Computed values

formula  symmetry  system  method  remark  result
diamond cubic Si  Fd-3m  C–vacancy pair (C_Si–Vac_Si), ground-state configuration in each charge state  HSE06  it may have changed its form; a charge isn't stable at this strain  formation energy shift for q = +1 at EF = EV under -2% in-plane biaxial strain on (001), energetically preferred orientation -538 meV
loss of one F atom from adsorbed TiF4 to the N/Ti-terminated TiN(100) surface, leaving TiF3* and F*  -  -  rev-vdW-DF2  -  transition-state Ti–F bond length for the bond being broken 3.76 Å; transition-state imaginary-mode wavenumber with immobile slab atoms, sign dropped 129 cm^-1; net atomic Bader charges summed over the adsorbate in the transition state -1.08 e; ZPE correction to the forward barrier -0.03 eV
α-SiO2(0001) (quartz) with 9.7 geminal Si–OH groups per nm²  -  surface O atom (bonded to H and Si, and to Al of the adsorbate; donating an H bond to O; 0.1 Å below the adsorbate-free surface's top heavy atom) beside intact adsorbed AlMe2Cl, adsorbed at a surface density of 0.70 × 10¹⁴ per cm²  HSE06 ΔSCF on r2SCAN+rVV10 geometries  its lab check passed, but had no case like this  O 1s BE (vs. E_vac of the adsorbate-free surface, one-point calibration to experiment) 538.95 eV; ΔBE(O 1s) vs. the substrate peak 0.96 eV
F at the Σ9 symmetric tilt GB in fcc Rh with boundary plane (221) and tilt axis [1-10]  -  solute in place of Rh, solute density per area 2.31 nm⁻²  LAK + Landauer transport  the same calculation in r2SCAN missed its lab check on pure metals' clean boundaries; may not be converged  added area-specific resistance vs. the undoped boundary 0.047 fΩ m²; AR 0.443 fΩ m²; R̄ 50.2 %; areal Landauer conductance 1.132 ×10¹⁵ S/m²
polar orthorhombic (Pca21) ZrO2 with Ti on 18.8% of the cation sites  -  stress-free, one quasi-random Zr26Ti6O64 cell, single domain, axis 1 the long one and 3 along the polarization as counted from fluorite  r2SCAN+rVV10  not checked against measurements  e31 -5.76 C/m²; e32 -3.99 C/m²; e15 -0.95 C/m²; e24 0.50 C/m²
bixbyite In2O3  Ia-3  H–O complex (H_i–O_i), charge 0, spin 1/2, about C1 symmetry, nucleus: O with 4 In at 2.12 to 2.26 Å and 1 O at 2.42 Å, 2.42 Å from the atom with the most spin  HSE06  this charge is never the stable one  ¹⁷O A_iso -30.0 MHz; anisotropic part b of the ¹⁷O hyperfine interaction (A∥ = a_iso + 2b) -18.9 MHz; ¹⁷O quadrupole coupling constant -1.12 MHz; quadrupolar asymmetry parameter ηQ 0.76; net spin within the atom's Voronoi cell 0.106 electrons; local s-channel spin population (PAW-sphere projection) 0.004 electrons
isolated slab with 5 metal-atom layers built from bulk ferroelectric Pca21 ZrO2 in the (111) orientation  -  polar along c, each face carrying 1 × 2 F in place of 1 O per 46 Å²  one-shot HSE06 on r2SCAN+rVV10 orbitals and geometries  not checked against measurements; it may have no barrier to the lower form; only metastable; the k-mesh can miss a band edge  ionization potential E_vac − E_VBM at the positively polarized surface 7.63 eV; IE of the P⁻ face 8.89 eV; Eea (positively polarised face) 2.92 eV; EA of the negatively polarized surface 4.18 eV; computed band gap (counting any surface states) 4.7 eV
a-InGaZnO4 (cooling rate 3 K/ps)  -  O atom (of a hydroxyl; neighbours Zn at 1.94 Å (which has 4 O), In at 2.11 Å (5 O); H at 0.990 Å; 0.99 Å from the defect) at interstitial H (charge +1; as a hydroxyl; nearest metals Zn at 2.5 Å, In at 2.6 Å, Ga at 2.9 Å, Zn at 2.9 Å and Zn at 3.1 Å), spectrum broadened by 1 eV, photon energies calibrated using the experimental ZnO peak  LAK with a full core hole on r2SCAN geometries  not checked against measurements; a learned potential made the glass; includes a lasting rearrangement of the glass  O K-edge σ_abs at peak 1 of 3 0.78 Mb; absolute height of the 2nd of 3 peaks in the oxygen K-edge absorption spectrum 1.31 Mb; photoabsorption cross-section σ at the 3rd of 3 O K-edge peaks 0.71 Mb
tetragonal TiSrO3  -  oxygen–strontium divacancy (Vac_O–Vac_Sr), charge +1, spin 1/2, on the O site with 4 Sr and 2 Ti at a mean 2.49 Å, about C1 symmetry, nucleus: O with 2 Ti at 1.86 to 1.95 Å and 3 Sr at 2.76 to 2.84 Å, 2.68 Å from the atom with the most spin  HSE06  this charge is never the stable one; some of the distortion may be the host's own  ¹⁷O HFC principal value Aii (lowest in magnitude) 0.41 MHz; ¹⁷O principal hyperfine coupling constant (middle by magnitude) 1.21 MHz; ¹⁷O principal hyperfine coupling constant (largest in magnitude) -6.87 MHz; core-polarisation term of the isotropic ¹⁷O HFCC 1.91 MHz
wurtzite CdS  -  Fe interstitial defect, under the most favourable growth conditions for the dopant, Δμ_Fe = 0 eV relative to the elemental phase  r2SCAN+rVV10 with HSE06 band edges  a lower state may be missing; not checked against measurements  defect formation energy at the valence band maximum (q = +2) -0.91 eV; defect formation energy at the valence band maximum (q = +1) 0.41 eV; defect formation energy with EF halfway between the VBM and CBM 1.32 eV
hydroxylated monoclinic HfO2(001), with 7.6 bridging OH per nm²  -  reaction O-Hf(C5H5)(NMe2)2* + H2O → O-Hf(C5H5)(NMe2)(OH)* + HNMe2 (co-reactant's ligand exchange; following O-H* + HfCp(NMe2)3 → O-Hf(C5H5)(NMe2)2* + HNMe2; the grafted Hf is bonded to two O and one OH of the surface), 1.06 nm² cell  r2SCAN+rVV10  -  TS distance between the H and N atoms that become bonded 2.05 Å; TS distance between the Hf and O atoms that become bonded 2.32 Å; R(O-H) in the transition-state geometry, bond broken 0.97 Å; TS bond length of the shorter of the two Hf–N bonds that are cleaved 2.33 Å; TS bond length of the longer of the two Hf–N bonds that are cleaved 2.81 Å; νi(TS), lower bound 112 cm^-1
β-Si3N4  -  Pd interstitial defect  r2SCAN  the spin is unsure; a lower state may be missing  number of unpaired electrons (q = +2) 2; number of unpaired electrons (q = +1) 1; number of unpaired electrons (q = 0) 0.0; number of unpaired electrons (q = -2) 0.0; Pd local moment for q = +2 (PAW sphere) 1.09 Bohr magnetons; Pd local moment for q = +1 (PAW sphere) 0.71 Bohr magnetons
reaction Ti(CH3NCH2)(N(CH3)2)* → Ti(N(CH3)2)* + CH3NCH2* on Si-terminated C49-TiSi2(021) (axes a < c < b)  -  -  RPBE//rev-vdW-DF2  -  forward activation barrier from the adsorbed reactant 0.89 eV
B4-type AlN with 41.7% of its cation sites occupied by Sc, columnar dopant ordering along the c axis  -  unstrained Al28Sc20N48 supercell  LDA  the same calculation in r2SCAN+rVV10 missed its lab check  electromechanical coupling factor kt² 36.5 %
bare α-Al2O3(0001)  -  surface Al atom (bonded to 3 O, and to I of the adsorbate; 0.4 Å above the adsorbate-free surface's top heavy atom; one of 3 alike) beside reacted HfI4 (split into HfI3 (on Al and O) and I (on Al)), coverage 0.73 per nm²  HSE06 ΔSCF on r2SCAN+rVV10 geometries  its lab check passed, but had no case like this; its calibration, in a metal, may not carry over; other products may be lower  Al 2p3/2 BE (vs. E_vac of the adsorbate-free surface, one-point calibration to experiment) 79.00 eV
clean (111) facet of Pt  -  reaction Mo(PhEt)2 → C16H19Mo* + H* (by C-H scission; Mo(PhEt)2 = bis(ethylbenzene)molybdenum), 1.07 nm² supercell, gas pressure 10 Pa  transition-state theory on optB88-vdW//r2SCAN+rVV10  r2SCAN+rVV10 missed its lab check on sticking probabilities; crowded by its periodic images; its electronic state is in doubt; with estimated vibrations  decadic logarithm of the reverse reaction rate constant, k in s⁻¹, at 250 °C 3.3
amorphous In-Ga-Zn-O (In:Ga:Zn = 1:2:1)  -  O atom (neighbours Ga at 1.84 Å (which has 5 O), Ga at 1.89 Å (5 O), In at 2.13 Å (6 O); 2.68 Å from the defect) at an O vacancy holding two H (charge 0; as two H on metals; the missing O was bonded to 1 Ga and 3 Zn; nearest metals Zn at 1.7 Å, Zn at 1.9 Å, Zn at 1.9 Å, Ga at 2.4 Å and In at 3.5 Å)  r2SCAN  not checked against measurements; a learned potential made the glass; includes a lasting rearrangement of the glass; with the core hole its sign may differ  ΔEB(O 1s, initial state) with respect to the pristine-film O average -0.87 eV; O 1s binding energy shift without final-state effects, relative to the same atom in the absence of the defect -0.98 eV
CuAu-I ordered InGaAs2  P-4m2  O on As's site, In and Ga in alternate (001) planes (the real alloy is mostly random), charge +1, atom: In with 1 O at 2.22 Å and 3 As at 2.62 to 2.68 Å, 2.2 Å from the defect  r2SCAN  -  ground-state Bader charge of In 0.92 e; change in In Bader charge relative to the perfect crystal 0.21 e
clean (0001) facet of Ru  -  tricarbonyl(2,3-dimethylbutadiene)ruthenium adsorbed on a full inhibitor layer of pyridine (bound by pyridine → pyridine*; 2.5 per nm²), less one molecule per cell,, 1.57 nm² of surface per supercell  r2SCAN+rVV10  -  d_min(C_molecule–Ru_surface) 1.96 Å; h(Ru) of the precursor above the uppermost heavy atom of the unperturbed layer 0.1 Å; Bader charge of the adsorbate -1.54 e
H interstitial near the amorphous Al2O3/amorphous InGa3Zn2O8 interface  -  5.5 Å inside a-InGa3Zn2O8 from interface 2, coordinated by 1 O (q = +1) or 2 Ga (q = -1)  r2SCAN  one site in one model; one charge is only metastable; the same calculation in HSE06 missed its lab check  trap energy ET − EV for the +1/0 transition, with respect to the a-InGa3Zn2O8 valence band 4.55 eV
wurtzite-structure AlN with 83.3% of its cation sites occupied by Ga  -  relaxed lattice parameters and positions (zero stress), one Ga40Al8N48 SQS, no configurational averaging  r2SCAN  -  ε11^S (static, ⊥ c) 9.27; c-axis static dielectric constant, strain-clamped 10.31
addition reaction VOCl3 + SiH4 → VH(SiH3O)Cl3 in the gas phase  -  -  CCSD(T)//ωB97X-D3(BJ)  not checked against measurements  heat of reaction ΔH at 298 K 18.1 kJ/mol
BaGe  Cmcm  r2SCAN structure, axes c < a < b  LAK + Boltzmann transport with a constant mean free path  the same calculation in r2SCAN missed its lab check; the mean Hall coefficient's sign depends on the scattering that is assumed; so anisotropic that a polycrystal's value can lie far from the mean  295 K ordinary Hall coeff. (low field, B along a, − for electrons, + for holes) -66.4 ×10⁻¹⁰ m³/C; ordinary Hall coefficient for B ∥ b and ωcτ ≪ 1 at 295 K (RH < 0 for electrons) 42.5 ×10⁻¹⁰ m³/C; low-field ordinary Hall coefficient RH at 295 K for B ∥ c -66.7 ×10⁻¹⁰ m³/C; ordinary Hall coefficient R0 in the weak-field limit at 295 K, averaged over directions (negative for electron-like carriers) -30.2 ×10⁻¹⁰ m³/C
wurtzite-type GaN with zinc substituted on 16.7% and tin on 16.7% of the cation sites  -  relaxed lattice parameters and positions (zero stress), one Ga32Zn8Sn8N48 SQS, no configurational averaging  r2SCAN+rVV10  not checked against measurements  a-axis lattice constant 3.243 Å; cell length c 5.270 Å